Calculated properties

Zr2MoCu, film, in (110) orientation,, about 7 Å thick, with Ni for the outermost Cu by r2SCAN meta-GGA → density of states N(E) averaged over approximately EF ± 0.2 eV 1.203 states/eV per atom
monoclinic Mg3Zn5Se4Te4 [Pm, No. 6], Li substituting for Zn (Li_Zn) (site 1 of 5), 1 in 10 by r2SCAN meta-GGA → substitutional energy 0.0 eV
monoclinic PdGa3Sn [P2_1/m, No. 11] by DFT-LDA → density of states N(E) averaged over approximately EF ± 0.2 eV 0.340 states/eV per atom
monoclinic Al2Ti2GeO9 [C2/m, No. 12], S substituting for O (S_O) (site 3 of 7), 1 in 18 by HSE06 hybrid DFT → substitutional energy 2.8 eV
monoclinic Ga3PAs2 [Pm, No. 6] by DFT (PBEsol) → transverse elastic wave velocity in the polycrystal 3.061 km s⁻¹, θD from the mean sound velocity 362.0 K
cubic PbF3 [Fm-3m, No. 225] by HSE06 hybrid DFT → electron effective mass m* 0.48 m_e
trigonal CaSnTeO6(11-20) slab [P312, No. 149], 10.6 Å film by r2SCAN+D3(BJ)-ATM → valence band maximum below the vacuum level 7.2 eV
tetragonal MgZnO2(001) slab [I4_1/amd, No. 141], 4.3 Å film by DFT (PBEsol) → valence band maximum below the vacuum level 4.6 eV
PbFCl-type CaHCl, Br substituting for Cl (Br_Cl), 1 in 16 by HSE06 hybrid DFT → unit-cell parameter a 3.789 Å, cell length c 7.219 Å, average distance from the dopant site to its 9 nearest neighbors 3.115 Å, atomic volume change ΔΩ/Ω0 1.734 %
rhombohedral CdBr2 [R-3m, No. 166], 2D sheet, 4 layers by MVS (remark: doubtful) → harmonic average of the effective mass of holes over crystal directions 2.599 m_e
InGaAl8As4Sb6 [Pm] by PET-MAD-S 1.6 (machine-learned potential) → average volume per atom 27 Å³ per atom
tetragonal Hf4FePt [P4/mcc, No. 124] by r2SCAN meta-GGA → unit-cell parameter a 6.373 Å, cell length c 5.607 Å
cubic ZrNbMn2 [Fm-3m, No. 225], W substituting for Nb (W_Nb), 1 in 8 by DFT (PBEsol) → substitutional energy 0.1 eV
rhombohedral RhPd3Te6 [R3, No. 146] by WC → density of states N(E) averaged over approximately EF ± 0.4 eV 0.547 states/eV per atom
monoclinic Si3CGe2 [Cm, No. 8], neutral vacant Si site (Va_Si) (site 2 of 3), 36-atom cell, from the pure elements by PET-OMat-S (machine-learned potential) → formation enthalpy 2.7 eV
Fe2Pt4Pd3 [C2/m] by r2SCAN meta-GGA (remark: doubtful: it includes the strain energy of another functional's geometry) → ΔEf -0.2 eV/atom